crystal; symmetry; system; method; remark; result; expt.
LiLa2AuO2Se2; P-4m2; -; TM; -; theoretical band gap 1.43 eV; -
MgTaCu2; Fm-3m, no. 225; -; BEEF-vdW; -; lowest optical phonon at the zone centre (negative if imaginary) 142.1 cm⁻¹; -
GeSe2; Pa-3; -; HSE06; doubtful; theoretical band gap 0.39 eV; GeSe2 (amorphous): optical gap 2.1 eV (298 K)
Ga3NAs2; P3m1, no. 156; -; mBEEF; -; volume 19.0 Å³ per atom; -
Pt2CdGa; P4/mmm, no. 123; -; LDA; -; density of states within about 0.2 eV of the Fermi level 0.267 states/eV per atom; -
MgZn5Te6; P3m1; -; GLLB-SC; -; theoretical band gap 2.05 eV; -
SrCuAg; P-6m2, no. 187; -; r²SCAN; doubtful; mean Fermi velocity 6.980 10⁵ m/s; -
rock-salt hafnium nitride; Fm-3m, no. 225; under +3.6% shear between [110] and [001]; optB88-vdW; -; "density of states within about 0.2 eV of the Fermi level 0.301 states/eV per atom; mean Fermi velocity 10.75 10⁵ m/s; energy relative to the unstrained cell 5.366 meV/atom; shear stress 4.239 GPa"; -